Calculated properties

Formula	Symmetry	Functional	Result
orthorhombic ScCoZn	Imma, No. 74	r²SCAN	ΔHf -0.25 eV per atom
tetragonal Ba4GeP	P4/mmm, No. 123	r2SCAN+SOC	theoretical VBM–CBM gap 0.00 eV